According to BEEF-vdW, Sr2Li2HfSe5 [C2/m] has a calculated E<sub>gap</sub> of 0.9 eV.

According to LDA, Ag<sub>2</sub>Al<sub>3</sub>AuZr<sub>3</sub> [P-62m] has a calculated E<sub>gap</sub> of 0.0 eV.

According to optB86b-vdW, Ga5PAsSb3 [R3m] (-0.8% biaxial strain in the (10-10) plane) has a calculated E<sub>gap</sub> of 0.0 eV.

At the PBEsol level, Mg<sub>4</sub>SnZn [P4/mmm] shows a calculated E<sub>gap</sub> of 0.0 eV.

According to vdW-DF2, Pd<sub>3</sub>Rh [Pm-3m] (on the lattice of Pd3Ag) has a calculated E<sub>gap</sub> of 0.0 eV.

According to HISS, Al<sub>2</sub>LaSi<sub>2</sub> [P-3m1] has a calculated E<sub>gap</sub> of 0.0 eV.

At the HSE06 level, HfPtSe<sub>6</sub>Zr [P3m1] (+1% biaxial strain in the (0001) plane) shows a calculated E<sub>gap</sub> of 0.6 eV.

According to HSE06, α-lead(IV) oxide [Pbcn] (+1% uniaxial strain along [100]) has a calculated E<sub>gap</sub> of 0.3 eV. In experiments on unstrained PbO2 (β, P42/mnm), the optical gap is 1.7 eV.

At the HSE06 level, BaGa<sub>2</sub>In<sub>2</sub> [I4/mmm] (at 6 GPa) shows a calculated E<sub>gap</sub> of 0.0 eV.

According to r2SCAN, Lu<sub>2</sub>Ni<sub>3</sub>Rh [R-3m] has a calculated E<sub>gap</sub> of 0.0 eV.

According to LDA, Rb2NaGaI4 [P2/m] (at 2 GPa) has a calculated E<sub>gap</sub> of 2.6 eV.

According to HSE06, ordered In<sub>0.5</sub>Ga<sub>0.25</sub>Al<sub>0.25</sub>Sb<sub>0.25</sub>P<sub>0.75</sub> [P1] has a calculated E<sub>gap</sub> of 1.4 eV.

At the HSE06 level, W2VSi6 [Fmmm] shows a calculated E<sub>gap</sub> of 0.0 eV.

At the HSEsol level, Al<sub>2</sub>O<sub>6</sub>SnZn [P-3m1] (on the lattice of CdAl2SnO6) shows a calculated E<sub>gap</sub> of 0.4 eV.

At the r2SCAN level, CaF<sub>2</sub>SSr [P4/mmm] (2 + 2 superlattice) shows a calculated E<sub>gap</sub> of 3.5 eV.

At the HSE03 level, hR24-tungsten triboride shows a calculated E<sub>gap</sub> of 0.0 eV.